We ran r2SCAN+rVV10 on one Nb adatom on free-standing monolayer 1H-MoS₂ with a 21.8° pentagon/heptagon tilt grain boundary (Mo-Mo bonded) (where it lands) (remark: this method missed its lab check) and found that its distance from the sheet's mid-plane is 1.68 Å.